Calculated properties

[RPBE] Ti substituting for Rh at the coincidence interface of RhAl(110) with O-terminated α-quartz SiO2(0001), one solute atom per 1.25 nm², matched at 10:6 surface cells, rotated by 0°, SiO2 strained by 0.9% and -1.1% (remark: not checked against measurements; an idealized interface, with no sites tried inside the SiO2; the partner has distorted): min E_seg vs. substitutional solute in bulk RhAl (E_seg < 0: segregation favored) = -4.43 eV
[LAK on r2SCAN geometries] amorphous Ga-Zn oxide (Ga:Zn = 1:5), O atom (bonded to 3 Zn; 3.47 Å from the defect) at interstitial H (charge +1; as a hydroxyl; nearest metals Zn at 2.4 Å, Zn at 2.5 Å, Zn at 2.6 Å, Zn at 2.8 Å and Zn at 2.8 Å) (remark: such values missed their lab check; a learned potential made the glass): ¹⁷O QCC (C_Q) = 4.79 MHz